{"compound": "Lu2Ge2O7 (lutetium pyrogermanate)", "space_group": "#12", "method": "DD-RSH-CAM", "theoretical energy gap [eV]": 7.51}
{"compound": "CaNi4Ga8", "space_group": "C2/m", "system": "Cd substituting for Ga (site 3 of 4), 1 in 16", "method": "HSE", "substitution energy [eV]": 0.77}
{"compound": "Sc4FeZn3", "space_group": "#123", "system": "(110) surface, d_slab = 4.5 Å", "method": "GGA-PBEsol", "average nearest-neighbor distance [Å]": 2.593, "film thickness t from the outermost nuclear positions [Å]": 2.919, "minimum nearest-neighbour distance [Å]": 2.270}
{"compound": "WB (tungsten monoboride)", "space_group": "#15", "system": "Pb-for-W substitution (PbW), 1 in every 14 substituted", "method": "HSE", "substitution energy [eV]": 7.45}
{"compound": "ScRh6P4", "space_group": "#174", "system": "Pt-for-Rh substitution (PtRh) (11-fold site), 1 in every 18 substituted", "method": "r²SCAN", "remark": "doubtful: the cells may differ in a second way, such as a distortion that only some of them made, so their differences needn't come from the stated change", "cell parameter a [Å]": 6.956, "c lattice constant [Å]": 3.711, "average bond length at the dopant site (11 nearest neighbors) [Å]": 2.715, "relative variation of the volume per atom [%]": 0.789}
{"compound": "L12 Ni3Ge", "system": "As-for-Ge substitution (AsGe), x_As = 12.5%", "method": "r²SCAN", "cell parameter a [Å]": 3.534, "average bond length at the dopant site (12 nearest neighbors) [Å]": 2.501, "relative variation of the volume per atom [%]": 0.126}
{"compound": "K2CuNbSe4", "space_group": "#70", "system": "(100) surface, d_slab = 5.7 Å", "method": "HISS", "EA [eV]": 3.09}
{"compound": "ordered Ga0.25Al0.75As0.25Sb0.75", "space_group": "#156", "system": "(11-20) surface, d_slab = 6.4 Å", "method": "r²SCAN", "average nearest-neighbor distance [Å]": 2.570, "film thickness t from the outermost nuclear positions [Å]": 4.849, "minimum nearest-neighbour distance [Å]": 2.412}
{"compound": "Pt2PdIn4", "space_group": "R-3m", "system": "(10-11) surface, 10.8 Å film", "method": "r²SCAN", "remark": "doubtful: the k-mesh, or the interpolation on it, may be too coarse", "density of electronic states g(E) within roughly 0.2 eV on either side of the Fermi level [states/eV per atom]": 0.400}
{"compound": "SnSi11", "space_group": "C222", "system": "neutral Li interstitial, 48-atom cell", "method": "HSE", "theoretical maximum bandgap in the neighbourhood of the Fermi energy [eV]": 0.935, "theoretical E_LUMO − E_HOMO [eV]": 0.000}
{"compound": "ordered InP0.5As0.5", "space_group": "#187", "method": "r²SCAN", "E_f [eV per atom]": -0.06}
{"compound": "K3H2GeNO3", "space_group": "#2", "system": "neutral N vacancy (VN), simulation box of 40 atoms", "method": "PBEsol0", "theoretical maximum bandgap in the neighbourhood of the Fermi energy [eV]": 4.211, "theoretical E_LUMO − E_HOMO [eV]": 1.055, "net spin magnetization integrated over the cell [Bohr magnetons]": 1, "highest spin moment of any atom [Bohr magnetons]": 0.033}